First-principles data

| Compound | Symmetry | Functional | Remark | Mixing energy relative to Sc<sub>3</sub>AsSe<sub>2</sub> and Sc<sub>3</sub>AsS<sub>2</sub> in the Immm structure [meV/atom] |
|---|---|---|---|---|
| Sc<sub>6</sub>As<sub>2</sub>Se<sub>3</sub>S | C2 | r²SCAN+rVV10 | doubtful: it includes the strain energy of another functional's geometry | 1.428 |